Calculated properties

| Compound | Case | Theory | Remark | ΔEB(Al 2p3/2) relative to the substrate line [eV] |
|---|---|---|---|---|
| Al2O3(0001) (α phase, clean surface) | surface Al atom (bonded to 3 O, and to Br of the adsorbate; 0.4 Å above the adsorbate-free surface's top heavy atom; one of 3 alike) beside reacted SiBr4 (split into Br3Si (on Al and O) and Br (on Al)), θ = 0.73 nm⁻² | HSE06 ΔSCF on r2SCAN+rVV10 geometries | its lab check passed, but had no case like this; other products may be lower | 0.58 |